Simulation summary

With LDA, we obtain for ordered Hf0.5Zr0.5B2 in Pmma (2 + 2 superlattice) a density of states within about 0.4 eV of the Fermi level of 0.097 states/eV per atom.